## ferroelectric orthorhombic (Pca2_1) HfO2(001) sandwiched between RuAl(110) electrodes under short-circuit conditions, 8 cation planes thick, CsCl-type RuAl strained to fit the film, abrupt single-domain model, polarization counted from cubic fluorite, polarized from bottom to top, with one O moved from the film's outermost layer into the electrode at the bottom interface, one per 79 Å², neutral cell
r2SCAN+rVV10 results
remark: not checked against measurements
distance from the moved O to the nearest Al after relaxation: 1.81 Å

## gas-phase reaction Si(CH3)(OCH3)3 + CH3OH → Si(OCH3)4 + CH4
ωB97X-D3(BJ) results
length of the newly formed Si–O bond in the first product: 1.63 Å
Mayer bond index for the Si-O bond formed in the first product: 1.21
Hirshfeld stockholder charge on the first product's silicon atom: 0.55 e
H-C distance (new bond, second product): 1.10 Å
Mayer bond index for the H-C bond formed in the second product: 1.00

## hexagonal Ru in P6_3/mmc, #194, interstitial O paired with Cl sitting off-centre in the Ru vacancy, 96 atoms in the defect-free supercell
DFT-r2SCAN results
Cl–O distance in the lowest-energy configuration found: 2.18 Å

## amorphous Ga-Zn-O with Ga:Zn = 5:1, Zn atom (bonded to 5 O; 3.90 Å from the defect) at an O vacancy (charge +2; the missing O was bonded to 3 Ga; nearest metals Ga at 2.6 Å, Ga at 2.7 Å, Ga at 2.8 Å, Ga at 3.0 Å and Ga at 3.4 Å)
HSE06 on r2SCAN geometries results
remark: such values missed their lab check; a learned potential made the glass
⁶⁷Zn quadrupole coupling C_Q (eQV_zz/h): -20.7 MHz

## the reaction CHCHCCHCO* → CHCHCCHC* + O* on Ir(100)
harmonic transition-state theory on RPBE//rev-vdW-DF2 results
log10(k_1/s⁻¹), forward step, T = 200 °C: -1.1
log10(k_1/s⁻¹), forward step, T = 300 °C: 1.2
log10(k_1/s⁻¹), forward step, T = 400 °C: 2.8
log10 of the site-normalized backward rate constant in s⁻¹ at unit coverages, 300 °C: 4.9

## rutile TiO2 in P42/mnm, Pd on Ti's site, charge -1, spin 1/2, about D2h symmetry, nucleus: O with 2 Ti at 1.86 to 1.87 Å and 1 Pd at 2.11 Å, 2.11 Å from the atom with the most spin, mean of 2 alike
r2SCAN on HSE06 geometries results
¹⁷O nuclear quadrupole coupling e²Qq/h: -3.39 MHz
Voronoi spin population of the atom: 0.074 electrons

## Pca2₁ HfO2 with 12.5% Ti on the cation sites, lattice-matched to the polar phase's (111) plane under -2% biaxial strain, own minimum-energy orientation, cation disorder from a single Hf28Ti4O64 SQS
DFT-PBEsol results
remark: not checked against measurements
energy referenced to the polar Pca21 film: 0.0 meV per formula unit

## hydroxylated α-Al2O3(0001) termination with 15.3 μ-OH/nm², C atom (in C4H10AlO; bonded to 2 H, C and Al) of the adsorbed product of the step O-AlEt2* + H2O2 → O-AlEt(OEt)* + H2O (earlier: AlEt3 monomer binds at O-H and loses Et as C2H6), adsorbate coverage of 0.73 per nm²
PBEsol ΔSCF on r2SCAN+rVV10 geometries results
remark: not checked against measurements; the product may have lower forms
C 1s binding energy shift relative to C bonded to 2 H, C and Al in gas-phase triethylaluminum: -1.64 eV

## GaAs, defect pair of an As-on-Ga antisite and Be at the Ga position, energetically preferred configuration in each charge state
DFT-r2SCAN results
defect relaxation volume for q = 0: -5.2 Å3
slope of the defect formation energy versus biaxial strain in the (001) plane (tensile positive) for charge state 0: 27 meV/%
lowest slope of formation energy vs. tensile strain among defect orientations, uniaxial stress along [110], charge 0: 9 meV/%
dE_f/dε for uniaxial stress ∥ [110] (ε > 0 in tension, q = 0, max. over orientations): 18 meV/%

## bare (100)-oriented TiN surface, ordered monolayer of the phosphonic acid C6H2F5O3P (R-PO(OH)2 → RPO3H* + ½ H2, R = pentafluorophenyl), 2.8 molecules/nm², 1 per cell
optB88-vdW on rev-vdW-DF2 geometries results
remark: not checked against measurements; noisy by about 0.05 eV
work function of the surface without the monolayer: 3.20 eV

## dangling bond on an N atom bonded to three Ga, near the HfO2–GaN(0001) interface, 1.2 Å into the GaN from interface 2, the N face, (000-1), of GaN against HfO2, total charge +1, reaction: among the atoms of N-H + H on an anion, a step that breaks N-H and O-H and forms N-H and O-H
DFT-HSE06 results
remark: one path at one site in one model; a more direct path may be much lower; not checked against measurements
transition state energy (E_TS) with respect to the isolated neutral DB, gaseous H2 and a hole at the GaN valence band edge: -2.69 eV

## RuSi in Pm-3m, Li migration by the vacancy mechanism, on Si's site, paired with a vacancy of Si, rich limits set by the pure elements or spontaneous vacancies, ignoring other compounds
RPBE on r2SCAN geometries results
remark: the same calculation in r2SCAN missed its lab check; may not be converged with the cell's size; diffusion in real samples may be far faster
activation energy of diffusion with equilibrium vacancies, Ru-rich: 2.41 eV
activation energy of diffusion with equilibrium vacancies, Si-rich: 2.88 eV

## cubic TaN in Fm-3m, #225, isolated 0.47 nm thick (110) slab, 3-layer slab at 300 K, current in the [1-10] direction
PBEsol on rescaled r2SCAN geometries results
remark: not checked against measurements; functionals differ widely on its moments
width-normalized ballistic conductance: 7.64 G₀/nm
ballistic conductance normalised to cross-sectional area: 1.28 ×10¹⁵ S/m²
ratio of ballistic conductance per cross-sectional area to that of the bulk: 0.766
relative conductivity σ/σ_bulk (constant-τ approximation, same τ for both): 0.504

## cleavage of the Si–Si bond in the Si cluster model Si(OH)3-SiH(SiH3)2 by aqueous OH⁻, plus 3 explicit H2O, etchant conc. 1 M, proceeding associatively
ωB97M-V/SMD//B3LYP-D4 results
remark: this method missed its lab check
Gibbs free energy of association of the separated reactants into the reactant complex at 25 °C: -16.9 kJ mol⁻¹
first transition-state free energy with respect to infinitely separated reactants (silicon–oxygen bond formation and hydrogen transfer, 25 °C): 34.1 kJ mol⁻¹
relative free energy ΔG of the adduct IM1 at 25 °C (separated reactants taken as zero): 6.2 kJ mol⁻¹
ΔG(IM2) relative to isolated reactants (bond cleaved, new group on central atom, T = 25 °C): -47.3 kJ mol⁻¹
Gibbs energy ΔG of transition state 3 (hydrogen transfer step) with respect to infinitely separated reactants at 25 °C: -30.9 kJ mol⁻¹
G_rel of the product complex (25 °C, reference: infinitely separated reactants): -110.6 kJ mol⁻¹

## bare Pt(111) surface, ordered monolayer of the phosphonic acid C4H11O3P (R-PO(OH)2 → RPO3H* + ½ H2, R = butyl)
rev-vdW-DF2 results
remark: not checked against measurements; a small difference, which magnifies errors
ΔE per added molecule (3.75 → 4.28 molecules/nm², ΔE < 0 favorable): -0.8 eV

## hydroxylated monoclinic HfO2(-111), with 2.3 terminal OH and 2.3 bridging OH per nm², adsorbed product of the step O-Hf(C5H5)(NMe2)2* + O → O-Hf(C5H5)(NMe2)(NMeCH2)* + OH (earlier: HfCp(NMe2)3 binds at O-H and loses NMe2 as HNMe2), coverage 0.76 per nm²
r2SCAN on r2SCAN+rVV10 geometries results
remark: the product may have lower forms
vacuum-level shift upon adsorption (vs. the adsorbate-free surface): -0.53 eV

## AlN, defect pair of Ca at the Al position and S at the N position, spin-1/2 center with charge +1, near-Cs symmetry
DFT-HSE06 results
summed spin population Σρ(Al): -0.01 electrons
summed spin population Σρ(Ca): 0.05 electrons
summed spin population Σρ(N): 0.96 electrons
summed spin population Σρ(S): 0.00 electrons

## β-Si3N4(0001) functionalized with 6.0 NH2 and 6.0 NH per square nanometer, reaction N-InMe2* + N2H4 → N-InMe(NHNH2)* + CH4 (co-reactant's ligand exchange; following N-H* + InMe3 → N-InMe2* + CH4; the grafted In is bonded to one N and two NH2 of the surface), 1.50 nm² supercell
rev-vdW-DF2//r2SCAN+rVV10 results
remark: not checked against measurements
reaction energy from separated reactants to separated products: -0.51 eV
reaction energy from separated reactants to separated products at the most favorable site found: -0.89 eV
relative energy of the adsorbed product state before desorption (separated reactants = 0): -0.69 eV
volatile by-product desorption energy: 0.19 eV

## trigonal V2N in P-31m, #162, In diffusion via vacancies, occupying the V lattice site, associated with a missing V atom
optB86b-vdW on r2SCAN geometries results
remark: the same calculation in r2SCAN missed its lab check
activation energy of diffusion at a fixed vacancy concentration: 2.22 eV

## reaction Sc(MeCp)3* → Sc(MeCp)2* + (MeCp)* on Al/Sc-terminated Al3Sc(111) precovered with 3.4 C2H5 per nm², surface cell area 2.03 nm²
harmonic transition-state theory on optB88-vdW//rev-vdW-DF2 results
remark: the same calculation in rev-vdW-DF2 missed its lab check on clean surfaces' barriers; the surface itself rearranges; the layer rearranges into a higher form than its reference, and a lower one may exist; the barrier may be too high, as the path starts above the reactants' lowest state; only an estimate, as no saddle converged; may be too fast, as any rise to the separated fragments isn't counted
log10(k_1/s⁻¹), forward step, T = 200 °C: -2.3
log10(k_1/s⁻¹), forward step, T = 300 °C: 0.3
log10(k_1/s⁻¹), forward step, T = 400 °C: 2.1

## Mo(110)–amorphous Al2O3–Mo(110) junction with O added at an areal density of 6.2 nm⁻², O atom (bonded to 2 Al at 1.72 to 1.88 Å and 1 Y at 2.17 Å; bonded to the added Y; 3.4 Å into the amorphous Al2O3 from the electrode's outer plane) at Y on Al's site (2.4 Å into the amorphous Al2O3 from the electrode's outer plane) in a stack
PBEsol ΔSCF on r2SCAN geometries results
remark: atoms' shifts narrowly missed their lab check; one small model of the interface; the stack has a lower, rebuilt form
change in the same atom's O 1s binding energy on introducing the defect: -0.41 eV
initial-state component of the O 1s CLS vs. the same atom in the defect-free cell: -0.26 eV
final-state contribution to the O 1s core-level shift relative to the same atom without the defect: -0.15 eV

## amorphous phase of In-Ga-Zn-O with 3:2:1 cation stoichiometry, O atom (bonded to 1 In, 1 Ga and 1 Zn; 3.84 Å from the defect) at interstitial H (charge +1; as a hydroxyl; nearest metals Ga at 2.2 Å, Ga at 2.4 Å, Zn at 2.5 Å, In at 3.0 Å and In at 3.0 Å)
DFT-r2SCAN results
remark: not checked against measurements; a learned potential made the glass; without the cell's charged background, about 0.2 eV higher per unit of positive charge; with the core hole its sign may differ
initial-state O 1s core-level binding energy shift relative to the O average in the defect-free film: -0.06 eV
O 1s binding energy shift without final-state effects, relative to the same atom in the absence of the defect: 0.05 eV

## amorphous phase of In-Ga-Zn-O with 1:4:1 cation stoichiometry, Ga atom (bonded to 4 O; 3.73 Å from the defect) at an O vacancy (charge +2; the missing O was bonded to 2 Ga and 1 Zn; nearest metals Ga at 2.0 Å, Ga at 2.3 Å, Ga at 2.6 Å, Zn at 2.7 Å and In at 3.4 Å)
DFT-r2SCAN results
remark: such values missed their lab check; a learned potential made the glass; includes a lasting rearrangement of the glass
gallium-71 quadrupolar coupling C_Q: 11.4 MHz
η_Q: 0.64

## 4H-SiC in P6_3mc, #186, defect pair of Ga at the Si position and O at the C position, 4H polytype, charge 0, spin 1/2, on the hexagonal site of Si and the quasi-cubic site of C, about C1 symmetry, nucleus: C with 4 Si at 1.88 to 1.89 Å, 4.58 Å from the atom with the most spin
DFT-HSE06 results
principal ¹³C hyperfine coupling constant of smallest magnitude: 28.5 MHz
principal ¹³C hyperfine coupling constant of intermediate magnitude: 28.6 MHz
¹³C hyperfine principal value A_zz (largest in magnitude): 32.4 MHz
core contribution to A_iso(¹³C): -0.70 MHz